Simulation summary

tetragonal GeO2, Rh substituting for Ge (RhGe), charge 0, spin 1/2, about D2h symmetry, nucleus: Ge with 6 O at 1.86 to 1.92 Å, 2.9 Å from the atom with the most spin, mean of 2 alike by PBEsol on HSE06 geometries (remark: the isotropic part lacks core polarization) => isotropic ⁷³Ge hyperfine constant 2.93 MHz, anisotropic ⁷³Ge hyperfine coupling constant b (A∥ = a + 2b) -0.06 MHz